Crystal; Space group; Theory; Formation energy [eV per atom]; observed
LiFe₄N₄; I4/m, No. 87; DFT-r2SCAN; -0.20; -
Au₅SbS₄; Cm, No. 8; r2SCAN+rVV10; -0.09; -
La₂VTe₄; P2₁/m, No. 11; r2SCAN+rVV10; -1.49; -
Cu3NiO5; P-1; r2SCAN+U; -0.77; -
CuTiO₂; C2/m, No. 12; r2SCAN+U; -2.38; -
CrB (chromium monoboride); Pnma, No. 62; DFT-r2SCAN; -0.39; CrB (orthorhombic, Cmcm): formation enthalpy -75.4 kJ/mol
Ag₄RuO₅; P1̄, No. 2; DFT-r2SCAN; -0.48; -
Zn₂S₃; Pmn2₁, No. 31; r2SCAN+rVV10; -0.76; -